Computed values

Q: What does PET-OMAD-S (machine-learned potential) give for Ti2HfTa2Si5 (space group R3m)?
A: The elastic stiffness c44 is 97.69 GPa.